DFT results

Within r²SCAN ΔSCF on r²SCAN+rVV10 geometries, a surface Zn atom (bonded to H and 3 O; 1.2 Å below the adsorbate-free surface's top heavy atom) beside reacted trisilylamine (split into H8NSi3 (on O and Zn) and H (on Zn)) on hydroxylated wurtzite ZnO(0001), with 5.6 bridging OH per nm² (coverage 0.92 per nm²) (remark: its lab check passed, but had no case like this; the slab has an unscreened polarization field; the slab's own field lowers the top's lines by roughly 0.2 eV against the substrate's; its calibration, in a metal, may not carry over; other products may be lower) is found to have a core-level Zn 2p3/2 binding energy (from the vacuum level of the adsorbate-free surface, calibrated to one measured line) of 1024.07 eV.